Calculated properties

* second saddle point for aqueous scission of the Sn-O bond in SnF3-OSi(OH)3 by HF (Sn silicate cluster model), 3 further explicit waters, etchant at 1 mol/L, a path on which the metal first binds the new group; at this point: H transfer: ωB97M-V/SMD//B3LYP-D4 Sn-O Wiberg bond order (bond to the leaving group) 0.39, intrinsic atomic orbital charge on the central Sn 2.13 e, intrinsic atomic orbital charge on the leaving O -0.92 e
* intermediate in the aqueous cleavage of the Sn-O bond of Sn(OH)3-OSn(OH)3 (a cluster model of SnO2) by NH2OH (by its O), 3 further explicit waters, etchant at 1 mol/L, a path on which the metal first binds the new group; at this point: with the bond whole and a new group other than water on the metal: ωB97M-V/SMD//B3LYP-D4 Sn-O Wiberg bond order (bond to the leaving group) 0.41, intrinsic atomic orbital charge on the central Sn 1.94 e, intrinsic atomic orbital charge on the leaving O -0.86 e